Within r2SCAN, Sn₂Ca₅P₆ in Pbam, orthorhombic is found to have a shear modulus of 26.2 GPa, a Young's modulus of 67.7 GPa, a Poisson ratio of 0.29, a density of 3.34 g/cm³, a hydrostatic bulk modulus of 54.3 GPa and a universal anisotropy index of 2.0.
Within r2SCAN, VMnIrGa in I-4m2 is found to have a site moments (V) of -1.46 μB, a site moments (Mn) of 3.25 μB, a site moments (Ir) of 0.18 μB and a site moments (Ga) of -0.04 μB.
Ga₂ZnCl₆ in C2/c, monoclinic was studied in r²SCAN+rVV10, where its hole mass (at 4° from a) equals 1.3 m_e, its hole mass (along b) equals 3.2 m_e and its hole mass (at 4° from the normal to the ab plane) equals 9.4 m_e.
Within r²SCAN+SOC, MgCuF₆ in P312, trigonal is found to have a magnetic anisotropy constant of 0.025 MJ/m³, a magnetic anisotropy energy of 0.014 meV per magnetic atom and a spin magnetisation of 0.13 T.
CsH₃ in Cmcm, orthorhombic was studied in r2SCAN, where its calculated band gap equals 3.4 eV.
CaYMgAl in P4mm was studied in r2SCAN, where its mean Bader charge (Ca) equals 1.24 e, its mean Bader charge (Y) equals 1.22 e, its mean Bader charge (Mg) equals -0.71 e and its mean Bader charge (Al) equals -1.74 e.
Within r²SCAN+SOC, RuCoZr₂ in Fm3̄m, cubic is found to have an orbital moments (spins along a, Zr) of -0.006 μB, an orbital moments (spins along a, Co) of 0.051 μB and an orbital moments (spins along a, Ru) of 0.005 μB.
Within r²SCAN+U, Li₂NiPO₄F in Pnma, orthorhombic is found to have an electron mass (along b) of 6.6 m_e.
ScY₂Te₄ in C2/m, monoclinic was studied in r²SCAN+rVV10, where its elastic constant (C11) equals 81.2 GPa, its elastic constant (C12) equals 25.8 GPa, its elastic constant (C13) equals 32.4 GPa, its elastic constant (C22) equals 74.5 GPa, its elastic constant (C23) equals 28.2 GPa and its elastic constant (C33) equals 74.6 GPa.
Within HSE06, neptunyl fluoride (NpO₂F₂) in R3̄m, rhombohedral is found to have a calculated least direct gap of 3.63 eV.
cobalt(III) sulfide (Co₂S₃) in P3̄1c, trigonal was studied in r2SCAN, where its mean Bader basin volume (Co) equals 9.2 Å³ and its mean Bader basin volume (S) equals 18.6 Å³.
Sn₂GaY₃ in Pnma, orthorhombic was studied in r2SCAN, where its net moment equals 0.1 μB per atom.
Within r²SCAN+rVV10, SnCuLa₂Se₅ in Cmc2₁, orthorhombic is found to have a volume of 25 Å³ per atom.
Within r2SCAN, NiSr₂H₄ in Pmmn, orthorhombic is found to have a mean electron mass of 0.96 electron masses.
In₄Ni₂MgY in Amm2, orthorhombic was studied in r2SCAN, where its plasma frequency equals 4.22 eV, its rms Fermi velocity equals 5.78 ×10⁵ m/s, its resistivity times mean free path equals 17.1 ×10⁻¹⁶ Ω m², its lowest plasma frequency equals 3.61 eV, its highest plasma frequency equals 4.77 eV and its resistivity times mean free path along best axis equals 14.1 ×10⁻¹⁶ Ω m².
VFe₂S₃ in P2₁/m, monoclinic was studied in r²SCAN+rVV10, where its electron mass within layers equals 5.8 m_e, its electron density of states mass equals 8.1 m_e, its effective density of conduction states at 300 K equals 5.8e+20 per cm³, its distance to the next conduction band of its spin equals 0.04 eV, its hole mass equals 2.2 m_e and its hole mass within layers equals 1.8 m_e.
Au4In2AlSn3 in P3m1 was studied in r2SCAN, where its bulk modulus equals 80 GPa.
Within r2SCAN, Sn₃InPt₂Ca₂ in Cm, monoclinic is found to have a unscreened plasma energy of free electrons of 4.21 eV, a least unscreened plasma energy over polarisations of 3.78 eV, a lowest plasmon of 13.12 eV, a sunlight absorbed by an opaque piece of 44 %, a daylight through a 10 nm film of 24 % and a width of hyperbolic range of 0.00 eV.
Within r2SCAN, Sc₂Tl₃SbS₆ in C2/m, monoclinic is found to have an elastic constant (C44) of 28.7 GPa, an elastic constant (C55) of 28.8 GPa, an elastic constant (C66) of 35.5 GPa, an elastic constant (C15) of -11.9 GPa, an elastic constant (C25) of 12.1 GPa and an elastic constant (C35) of 0.1 GPa.
Within r2SCAN, Zn₂Pd₂Ba in I4/mmm, tetragonal is found to have a nearest neighbours (Pd–Zn) of 2.56 Å and a nearest neighbours (Ba–Pd) of 3.42 Å.
Within r²SCAN+rVV10, C₂₄H₂₀N₄O₄ in P1̄, triclinic is found to have an elastic constant (C24) of 5.4 GPa, an elastic constant (C25) of -0.4 GPa, an elastic constant (C26) of 5.2 GPa, an elastic constant (C34) of -1.9 GPa, an elastic constant (C35) of -9.8 GPa and an elastic constant (C36) of 3.6 GPa.
Within r²SCAN+rVV10, Mg₂TlLiCl₆ in C2/c, monoclinic is found to have an energy above hull of 111 meV/atom, a cohesive energy of 3.46 eV/atom, a density of 2.86 g/cm³ and a formation energy with spin-orbit coupling of -1.890 eV/atom.
KGaCl3 in P21/c was studied in r²SCAN+rVV10, where its energy above hull equals 16 meV/atom, its cohesive energy equals 3.32 eV/atom and its density equals 2.50 g/cm³.
HfSc₄As₅ in Immm, orthorhombic was studied in r2SCAN, where its states at Fermi level with spin-orbit coupling equals 0.20 per eV per atom.
ZnLaCsTe₃ in Cmcm, orthorhombic was studied in r²SCAN+rVV10 shifted to the HSE06 gap, where its refractive index at long wavelengths equals 2.49, its electronic permittivity equals 6.19, its refractive index at 589 nm equals 2.75, its birefringence at long wavelengths equals 0.158, its birefringence at 589 nm equals 0.234 and its onset of direct absorption at 1 per μm equals 2.49 eV.
YScPtAu in F-43m was studied in r2SCAN, where its energy of formation equals -1.0 eV per atom.
LiUI4Cl2 in C2 was studied in r²SCAN+rVV10, where its band centre from the valence band top (filled shells, Cl 3p) equals -3.12 eV.
C10H12AgF3N2O2 in P-1 was studied in r²SCAN+rVV10, where its bulk over shear modulus equals 3.34, its longitudinal sound speed equals 3.60 km/s, its transverse sound speed equals 1.66 km/s, its mean sound speed equals 1.88 km/s, its Debye temperature equals 266 K and its minimum lattice thermal conductivity equals 0.87 W/(m K).
Within r2SCAN, Al₂GaAg₂ in R3̄m, rhombohedral is found to have a mean Bader basin volume (Ag) of 19.2 Å³, a mean Bader basin volume (Ga) of 20.0 Å³ and a mean Bader basin volume (Al) of 12.4 Å³.
ZnCePN in R3̄m, rhombohedral was studied in r2SCAN, where its gap slope with pressure equals 23.2 meV/GPa, its calculated gap slope with log volume equals -2.42 eV, its calculated least direct gap slope with log volume equals -2.72 eV and its hydrostatic bulk modulus equals 104 GPa.
Within r2SCAN, ordered Ba₀.₂Ca₀.₈Pd in P4/mmm, tetragonal is found to have an interband ε2 (3 eV) of 6.1 and an interband ε2 (5 eV) of 3.9.
Mn2Fe in Cm was studied in r2SCAN, where its shear modulus equals 69.0 GPa, its Young's modulus equals 167 GPa, its Poisson ratio equals 0.21, its density equals 7.08 g/cm³, its hydrostatic bulk modulus equals 95.3 GPa and its universal anisotropy index equals 2.2.